Calculations on gaseous SnH2(thf) (name: dihydrido(tetrahydrofuran)tin) with ωB97X-D3(BJ) yield a zero-point vibrational energy (ZPVE) of 3.590 eV.
With ωB97X-D3(BJ), we obtain for gaseous AsH2(NCO)⁺ (doublet, cation of: (isocyanato)arsine) a zero-point vibrational energy (ZPVE) of 0.803 eV, an ω_min (harmonic) of 109 cm⁻¹ and a highest harmonic frequency ω_max of 2369 cm⁻¹.
Calculations on gaseous NbBr5 (name: niobium pentabromide) with ωB97X-D3(BJ) yield a zero-point vibrational energy (ZPVE) of 0.128 eV, an ω_min (harmonic) of 31 cm⁻¹ and a highest harmonic frequency ω_max of 336 cm⁻¹.
With ωB97X-D3(BJ), we obtain for gaseous Ni(CO)3(PH3)⁺ (doublet, cation of: tricarbonyl(phosphine)nickel) a zero-point vibrational energy (ZPVE) of 1.365 eV.
With ωB97X-D3(BJ), we obtain for gaseous GaMe(NHMe)⁻ (singlet, anion of: methyl(methylamido)gallium) a zero-point vibrational energy (ZPVE) of 2.354 eV.
Calculations on gaseous BH2Br (name: bromoborane) with ωB97X-D3(BJ) yield a zero-point vibrational energy (ZPVE) of 0.565 eV.
With ωB97X-D3(BJ), we obtain for gaseous TiCl2(OH)2⁺ (doublet, cation of: dichlorodihydroxotitanium) a zero-point vibrational energy (ZPVE) of 0.779 eV, an ω_min (harmonic) of 114 cm⁻¹ and a highest harmonic frequency ω_max of 3858 cm⁻¹.
With ωB97X-D3(BJ), we obtain for gaseous ZnI (name: zinc monoiodide) a zero-point vibrational energy (ZPVE) of 0.015 eV and a harmonic vibrational frequency of 235 cm⁻¹.
Calculations on gaseous GaH2(NiPr2)⁺ (doublet, cation of: (diisopropylamido)dihydridogallium) with ωB97X-D3(BJ) yield a zero-point vibrational energy (ZPVE) of 5.684 eV.
Calculations on gaseous HfCpMe (name: (cyclopentadienyl)(methyl)hafnium) with ωB97X-D3(BJ) yield a zero-point vibrational energy (ZPVE) of 3.182 eV.
With ωB97X-D3(BJ), we obtain for gaseous Si(SH)2⁻ (doublet, anion of: bis(sulfanyl)silicon) a zero-point vibrational energy (ZPVE) of 0.500 eV, an ω_min (harmonic) of 159 cm⁻¹ and a highest harmonic frequency ω_max of 2713 cm⁻¹.
Calculations on gaseous Sc(NH2)2 (name: diamidoscandium) with ωB97X-D3(BJ) yield a zero-point vibrational energy (ZPVE) of 1.300 eV, an ω_min (harmonic) of 118 cm⁻¹ and a highest harmonic frequency ω_max of 3631 cm⁻¹.